1. a bilayer of MoSSe (S-Mo-Se from the bottom) on MoSSe (Se-Mo-S from the bottom) in AbA BcB stacking, at +2% biaxial strain, sites lettered from the bottom, anions in capitals: rev-vdW-DF2 with spin-orbit coupling (remark: not checked against measurements) VB splitting at K (top two bands) 84 meV, site-averaged interlayer electrostatic potential difference φ_upper − φ_lower -79.5 mV
2. a bilayer of WSSe (Se-W-S from the bottom) on WSSe (S-W-Se from the bottom) in AbA BcB stacking, under a vertical pressure of 2 GPa, sites lettered from the bottom, anions in capitals: HSE06 on r²SCAN+rVV10 geometries (remark: not checked against measurements) VB splitting at K (top two bands) 72 meV, site-averaged interlayer electrostatic potential difference φ_upper − φ_lower -53.8 mV